First-principles data

r²SCAN predicts that a Zn atom (bonded to 5 O at 2.03 to 2.18 Å) in InGaZnO4 quenched into the amorphous state at 3 K ps⁻¹ (melt-quench model no. 8, without defects) (remark: such values missed their lab check; a learned potential made the glass) has a ⁶⁷Zn NMR quadrupolar coupling parameter C_Q of 22.3 MHz and an asymmetry parameter of the nuclear quadrupole interaction of 0.06.

LAK on r2SCAN geometries predicts that a Zn atom (bonded to 3 O; to 4 O without the defect; 1.98 Å from the defect) at an O vacancy (charge 0; the missing O was bonded to 1 Ga and 2 Zn; nearest metals Ga at 1.5 Å, Zn at 1.6 Å, Zn at 2.0 Å, Zn at 3.5 Å and Zn at 3.6 Å) in amorphous multicomponent oxide with In, Ga and Zn cations in a mole ratio of 1:1:2 (remark: such values missed their lab check; a learned potential made the glass) has a ⁶⁷Zn NMR quadrupolar coupling parameter C_Q of -19.0 MHz.